First-principles data

compound; space group; system; method; result
C4H11NO2S; Pmn21; +1.12% shear strain between [100] and [001]; evGW0@r2SCAN; calculated band gap 9.34 eV
Ru2Co3Ni; Pm; -; PET-OMat-S (machine-learned potential); mean atomic volume 11.9 Å³/atom